Formula & System & Functional & Remark & Result \\
\hline
single silicon vacancy near the boundary between SiO2 and (001) Si0.75Ge0.25 epitaxially strained to Si & 0.6 Å into the Si0.75Ge0.25 from interface 2, at a site bonded to 2 O + 2 Si, Fermi level at the VBM of Si0.75Ge0.25, against Si & DFT-r2SCAN & one site in one model; includes a wider rearrangement of the stack; not converged with the cell's size; not checked against measurements & formation energy of the defect with charge q = +1 2.48 eV; formation energy of the defect with charge q = 0 2.23 eV; formation energy of the defect with charge q = -1 3.51 eV; formation energy of the defect with charge q = -2 3.99 eV \\
N(CH3)2 adsorbed on Ir(111) & - & r2SCAN+rVV10//rev-vdW-DF2 & the same calculation in rev-vdW-DF2 missed its lab check & ΔE_form with CH4, NH3 and H2 gases as the energy reference 1.20 eV \\
cyclic CH2CH2CH2CH2CH adsorbed on Si-terminated Mo3Si(110) & - & r2SCAN+rVV10//rev-vdW-DF2 & the same calculation in rev-vdW-DF2 missed its lab check & reaction energy of formation from gaseous CH4 and gaseous H2 3.66 eV \\
CH2CCHC adsorbed on Co(0001) & - & r2SCAN+rVV10//rev-vdW-DF2 & the same calculation in rev-vdW-DF2 missed its lab check & reaction energy of formation from gaseous CH4 and gaseous H2 5.51 eV \\
AlH(N(CH3)3)/Rh(111) & - & rev-vdW-DF2 & this method missed its lab check & reaction energy to form it from solid aluminum and gaseous CH4, NH3 and H2 -0.54 eV \\
SiN(C(CH3)(NCH3))(CH3) on Ni/Si-terminated NiSi(111) & - & r2SCAN+rVV10//rev-vdW-DF2 & the same calculation in rev-vdW-DF2 missed its lab check & energy of formation from CH4(g), NH3(g), SiH4(g) and H2(g) 2.24 eV \\
SiCl2N(CH3)2 surface species on C54-TiSi2(131) with Si and Ti in the outermost layer (axis lengths a < b < c) & - & optB88-vdW//rev-vdW-DF2 & the same calculation in rev-vdW-DF2 missed its lab check; some starts fell apart, so it may be short-lived & E_f vs. CH4(g), NH3(g), SiH4(g), HCl(g) and H2(g) -2.58 eV \\
Si vacancy near the interface of SiO2 on the (0001) and (000-1) faces of 4H-SiC & 6.4 Å into the 4H-SiC from interface 2, the C face, (000-1), of 4H-SiC against SiO2, at a site bonded to 4 C, Fermi level at the VBM of 4H-SiC, against Si & HISS & one site in one model; the defect moves or rebonds away from this site; not checked against measurements & formation energy of the defect with charge q = +2 4.12 eV; formation energy of the defect with charge q = +1 5.57 eV \\
Al(Me-amd)Cl adsorbed on Al/Ir-terminated IrAl(110) & Me-amd: N,N'-dimethylacetamidinate & r2SCAN+rVV10//rev-vdW-DF2 & the same calculation in rev-vdW-DF2 missed its lab check & ΔE_form, energy zero set by solid Al and CH4, NH3, HCl and H2 gases 0.13 eV \\
Ta((CH3)3CN)(HN(CH3)2)(N(CH3)2)(NH2) adsorbed on N-terminated ε-TaN(10-11) & - & rev-vdW-DF2 & this method missed its lab check & reaction energy to form it from solid tantalum and gaseous CH4, NH3 and H2 1.08 eV \\
AlH(CH3) adsorbed on Al-terminated θ-CuAl2(001) precovered with 2.2 hfac per nm² & 1.83 nm² cell, hfac: hexafluoroacetylacetonate & r2SCAN+rVV10//rev-vdW-DF2 & the same calculation in rev-vdW-DF2 missed its lab check on clean surfaces; the layer rearranges into a lower form than its reference; the search may have missed a lower arrangement of the layer & reaction energy for formation from Al(s) and CH4(g) -0.18 eV \\
adsorbed MoON on β-phase Mo2N(001) with a mixed Mo–N termination & - & r2SCAN+rVV10//rev-vdW-DF2 & the same calculation in rev-vdW-DF2 missed its lab check & reaction energy to form it from solid molybdenum and gaseous NH3, H2O and H2 -0.30 eV \\
cyclo-CCHCHCHCHCH adsorbed on Ni(111) & - & RPBE//rev-vdW-DF2 & the same calculation in rev-vdW-DF2 missed its lab check & reaction energy of formation from gaseous CH4 and gaseous H2 8.20 eV \\
one added water molecule (whole or as two hydroxyls) in amorphous InGaZnO4 of low density (5.24 g/cm³) & at a site beside a void where it rests at charge 0 as two hydroxyls, with O bonded to Zn at 1.99 Å, Zn at 2.04 Å, In at 2.25 Å, and O bonded to Zn at 2.02 Å, In at 2.18 Å, Fermi level at the conduction band minimum, against water vapour & DD-PBE0 & a learned potential made the glass; not checked against measurements, and a related check on crystals missed; without dispersion; one site in one model & formation energy at charge 0 -0.94 eV \\
an N vacancy near the interface of Si3N4 on the polar faces of Al0.25Ga0.75N & 3.7 Å into the amorphous Si3N4 from interface 2, the N face, (000-1), of Al0.25Ga0.75N against Si3N4, at a site bonded to 3 Si, Fermi level at the VBM of Al0.25Ga0.75N, against N2 molecules & DFT-HSE06 & one site in one model; not checked against measurements & formation energy of the defect with charge q = +2 -0.43 eV; formation energy of the defect with charge q = +1 -0.02 eV \\
HfBr2 adsorbed on Hf/N-terminated HfN(100) & - & RPBE//rev-vdW-DF2 & the same calculation in rev-vdW-DF2 missed its lab check & E_form (ref. Hf(s), HBr(g), H2(g)) -3.37 eV \\